{"compound": "orthorhombic yttrium tritelluride", "space_group": "Cmcm, #63", "system": "after r2SCAN structural relaxation, unit cell with a < c < b", "method": "HSE06 hybrid DFT", "remark": "without dispersion, so weakly bound layers or chains may lie too far apart", "average Fermi velocity [×10⁵ m/s]": 17.1}
{"compound": "orthorhombic AsCd4Cu7", "space_group": "Pnnm, #58", "system": "r²SCAN meta-GGA geometry, axes labelled b, a, c from longest to shortest", "method": "HSE06 hybrid DFT", "average Fermi velocity [×10⁵ m/s]": 7.37}
{"compound": "B2 AuMg", "space_group": "Pm-3m, #221", "system": "DFT-r2SCAN optimised crystal structure", "method": "HSE06 hybrid DFT", "average Fermi velocity [×10⁵ m/s]": 15.8}
{"compound": "monoclinic B4Cl5La4", "space_group": "C2/m, #12", "system": "relaxed using the r2SCAN functional, b the shortest axis and a the longest", "method": "r²SCAN + spin-orbit coupling", "average Fermi velocity [×10⁵ m/s]": 7.28}